First-principles data

Q: What does GGA-PBEsol give for Y₄N₂Te₃ (C2/m)?
A: The V/N is 25.0 Å³/atom.